First-principles data

At the r2SCAN+U+rVV10 level, W8Ca7TlO32 in P-4 shows a formation enthalpy of -2.67 eV per atom.

According to HSEsol, lanthanum oxytelluride in I4/mmm has a calculated band gap E_g of 2.75 eV.

According to r²SCAN, a (103)-oriented Zn24Se6S17 surface in I-4m2 (remark: may be polar) has a surface energy σ of 0.54 J/m^2.

According to r2SCAN+rVV10, a (0001)-oriented Zr2Hf2RbN5 surface in R-3m has a workfunction of 2.51 eV.

According to r²SCAN, ZnTlCsB2O5 in P-1 has a B_0 of 25 GPa.

According to r²SCAN, AlSi3C3N in Pmn21 has a shear modulus G of 181 GPa and a tensile modulus of 427 GPa.

At the HSE06 level, PtK2Te2 in Immm shows a calculated direct gap E_g^dir of 2.19 eV and a calculated E_g (with SOC) of 1.38 eV.

According to r²SCAN, the (01-11) surface of Na4Li3Ag2Mg3Te8 in P3m1 has a surface energy σ of 0.30 J/m^2.

At the r2SCAN+rVV10 level, In2SeS in Pmn21 shows a magnetic moment of 0.00 Bohr magnetons per atom.

At the r²SCAN level, CaPd3S4 in Pm-3n shows a magnetic moment of 0.00 Bohr magnetons per atom.

According to r²SCAN, Mn3Co7Si2 in Immm has a formation enthalpy of -0.34 eV per atom.

According to r²SCAN, the (0001) surface of Nb3PbC2S2 in R-3m has a workfunction of 3.54 eV.

At the r²SCAN level, Bi5Ga2O12 in C2/m shows a crystal density of 8.91 g/cm^3, an energy above the lowest-energy combination of other phases of 61 meV/atom, a cohesion energy of 4.05 eV per atom and a total density of states (TDOS) at E_F of 0.33 per eV per atom.

According to r2SCAN+rVV10, Ge3Ir2Te3 in R-3 has an average volume per atom of 22.6 Å³/atom.

According to r2SCAN+rVV10, vanadium(V) fluoride in P1 has a formation enthalpy of -2.93 eV per atom. In the lab, VF5 (orthorhombic, Pnma) shows a formation enthalpy of -2.558 eV/atom.

According to r2SCAN+rVV10, a (102)-oriented ZnLi2Se2 surface in P42/nmc has a surface energy σ of 0.33 J/m^2.

According to r²SCAN, niobium diantimonide in C2/m has a formation enthalpy of -0.32 eV per atom.

At the r2SCAN+rVV10 level, RbSr6N12 in I4/mmm shows an average surface energy of the equilibrium crystal shape of 0.35 J/m^2, a surface area fraction of the dominant form on the equilibrium crystal shape of 53 %, a degree of flatness of the equilibrium particle shape of 2.26, an elongation of the Wulff polyhedron of 1 and an E_f of a 5 nm nanoparticle of -0.589 eV per atom.

According to r²SCAN, V2CuO5 in Pnma has a formation enthalpy of -2.18 eV per atom.

At the HSE06 level, LiY2SbO6 in R3 shows a calculated direct gap E_g^dir of 5.94 eV.

At the HSE06 level, PbLi2TeO6 in Pnn2 shows a calculated direct gap E_g^dir of 2.71 eV and a calculated E_g (with SOC) of 2.70 eV.

According to an optimally tuned hybrid (PBE-based), InZnAsTe in Pmn21 has a tuned short-range exact-exchange mixing parameter of 31.8 % and a spatial spread of the Wannier orbital on which the hybrid functional is tuned of 3.49 Å².

At the r2SCAN+U+rVV10 level, a (001)-oriented Fe5O6 surface in P1 shows a surface energy σ of 0.41 J/m^2.

At the PET-MAD corrected by r2SCAN, by classical dynamics level, Na7O6P in P21 (element: Na, temperature: 600, vacancies: 2) (remark: the mean slope of a curved Arrhenius plot) shows an activation energy for Na diffusion with 2% Na vacancies from MD with a DFT-corrected potential of 0.52 eV.